First-principles data

We ran TASK on Rb substituting for Sr in Sr2CoTaO6 in Fm-3m (1 in 8) (remark: doubtful: the cells may be in different spin or electronic states, so their differences needn't come from the stated change) and found that its net μ_spin per cell is 17 Bohr magnetons and its maximum atom-resolved spin moment is 3.179 Bohr magnetons.